Computed values

Crystal; Space group; System; Theory; Remark; Result
In3PAsSb; P3m1; (11-20) surface, 8.7 Å film; PBE; doubtful: it includes the strain energy of another functional's geometry; surface energy 0.36 J/m2
trigonal ordered Ga0.5Al0.5As0.5Sb0.5; P3m1, #156; -; PBE; -; calculated HOMO-LUMO energy gap ΔEHL 0.185 eV